Calculated properties

Hf1 O2 in No. 31, +2.25% shear strain between [100] and [010] by r2SCAN meta-GGA => energy relative to the unstrained cell 1.607 meV/atom, shear stress 2.046 GPa
Fe4 V3 in No. 139, -1% biaxial strain in the (001) plane by PET-OMat-S (machine-learned potential) => energy relative to the unstrained cell 2.263 meV/atom, mean in-plane stress, positive in tension -2.977 GPa
ordered Ta₀.₅Nb₀.₅Mo₆ in No. 148, -0.75% biaxial strain in the (0001) plane by SevenNet-l3i5 (machine-learned potential) => energy relative to the unstrained cell 1.232 meV/atom, mean in-plane stress, positive in tension -1.672 GPa
As1 Ta1 in No. 109, -2% uniaxial strain along [100] by HISS => energy relative to the unstrained cell 5.000 meV/atom, uniaxial stress, positive in tension -3.230 GPa
Co1 Fe1 Si1 in No. 156, -1% biaxial strain in the (11-20) plane by PET-OMat-S (machine-learned potential) => energy relative to the unstrained cell 2.500 meV/atom, mean in-plane stress, positive in tension -3.729 GPa
Cu2 Lu1 O4 in No. 88, -1% uniaxial strain along [001] by SevenNet-l3i5 (machine-learned potential) => energy relative to the unstrained cell 0.977 meV/atom, uniaxial stress, positive in tension -2.927 GPa
Po2 S1 Se1 Zn4 in No. 121, +3% uniaxial strain along [110] by r2SCAN meta-GGA => energy relative to the unstrained cell 4.667 meV/atom, uniaxial stress, positive in tension 1.900 GPa
orthorhombic Bi2Se3 in Pnma, +0.75% biaxial strain in the (001) plane by GFN1-xTB (tight binding) (remark: doubtful: it relaxed to a cell whose proportions differ from the given one's by over 8%) => energy relative to the unstrained cell 0.810 meV/atom, mean in-plane stress, positive in tension 0.683 GPa
hexagonal Ni₃Sn, -2% uniaxial strain along [0001] by r2SCAN meta-GGA => energy relative to the unstrained cell 4.274 meV/atom, uniaxial stress, positive in tension -5.364 GPa
Ge3 In4 Pb1 Te4 in No. 6, +1.5% biaxial strain in the (001) plane by BEEF-vdW => energy relative to the unstrained cell 2.990 meV/atom, mean in-plane stress, positive in tension 0.912 GPa
K4WO5 in I4, +2% biaxial strain in the (110) plane by DFT (PBEsol) => energy relative to the unstrained cell 1.107 meV/atom, mean in-plane stress, positive in tension 0.597 GPa
Al4 C1 O4 in No. 36, +1% uniaxial strain along [001] by DFT (PBEsol) => energy relative to the unstrained cell 0.548 meV/atom, uniaxial stress, positive in tension 1.506 GPa